{"compound": "CdGa4As4S", "space_group": "R3m, No. 160", "method": "r2SCAN+rVV10, without spin-orbit coupling, over all directions", "effective mass of electrons [m_e]": 0.07}
{"compound": "potassium lithium telluride (KLiTe2)", "space_group": "Pnma, No. 62", "method": "r2SCAN+rVV10", "magnetic moment per atom [μ_B/atom]": 0.00}
{"compound": "LaIr7 intermetallic", "space_group": "Fm-3m, No. 225", "method": "r²SCAN", "magnetic moment per atom [μ_B/atom]": 0.00}
{"compound": "V3GeC(130) surface", "space_group": "Cmcm, No. 63", "method": "r2SCAN+rVV10", "surface energy per unit area [J m-2]": 2.06}